First-principles data

amorphous SiO2 with 4.1 OH/nm², tricarbonyl(trimethylenemethane)ruthenium adsorbed on a full inhibitor layer of butyltrihydroxysilane (bound by Si(nBu)(OH)3 + H* → SiC4H11O2* + H2O; 2.8 per nm²), cell footprint 1.45 nm² by transition-state theory on ωB97M-V//r2SCAN+rVV10 (remark: not checked against measurements; one patch of a glass that a learned potential made; the slab has a lower form; with estimated vibrations) -> activation energy of non-dissociative desorption at 250 °C (Arrhenius) 0.65 eV, log10 k_des (k_des in s⁻¹) for desorption of the intact molecule at 150 °C 9.8, log10 k_des (k_des in s⁻¹) for desorption of the intact molecule at 250 °C 11.3, log10 k_des (k_des in s⁻¹) for desorption of the intact molecule at 350 °C 12.3